Simulation summary

At the r2SCAN with HSE06 band edges level, Zr on top of CdS(0001) (remark: this method failed a lab check: a barrier's change between two contacts on one III–V crystal; this method failed a lab check: a barrier's change between two nitrides or other such compounds on Si or Ge) shows an n-type barrier height of -0.50 eV and a p-type barrier height of 2.67 eV. At the r2SCAN+rVV10 with HSE06 band edges level, a NbAs₂(001) (C2/m) contact to SrZrO₃(001) (Pnma) (remark: this method failed a lab check: a barrier's change between two metals on one substrate) shows an n-type barrier height of 0.95 eV and a p-type barrier height of 4.35 eV. At the r2SCAN with HSE06 band edges level, Mo on top of AlSb(110) (remark: this method failed a lab check: a barrier's change between two contacts on one III–V crystal; this method failed a lab check: a barrier's change between two nitrides or other such compounds on Si or Ge) shows an n-type barrier height of 0.75 eV and a p-type barrier height of 0.82 eV. According to r2SCAN with HSE06 band edges, TiNi on top of AlN(000-1) (remark: this method failed its lab check) has an n-type barrier height of 2.11 eV and a p-type barrier height of 3.50 eV. According to r2SCAN with hybrid band edges, the a-Ga₀.₆Ta₀.₄O₁.₆₃N₀.₁₈/4H-SiC interface (remark: a learned potential made the glass; this method failed a lab check: barrier for electrons) has a ΔEc (Ga₀.₆Ta₀.₄O₁.₆₃N₀.₁₈ relative to 4H-SiC) of 0.23 eV. At the r2SCAN+rVV10 with HSE06 band edges level, a Zr₃Te(100) (I-4) contact to SrZrO₃(100) (Pm-3m) (remark: this method failed a lab check: a barrier's change between two metals on one substrate) shows an n-type barrier height of 0.79 eV and a p-type barrier height of 4.06 eV. According to r2SCAN with HSE06 band edges, PdTe2 on ZnO(0001) (remark: this method failed its lab check) has an n-type barrier height of -0.44 eV and a p-type barrier height of 2.94 eV. At the r2SCAN+rVV10 with HSE06 band edges level, a Li(100) (Im-3m) contact to HfZrO₄(001) (P2₁) [ferroelectric hafnia (100)] (remark: this method failed a lab check: a barrier's change between two metals on one substrate) shows an n-type barrier height of 0.81 eV and a p-type barrier height of 4.91 eV.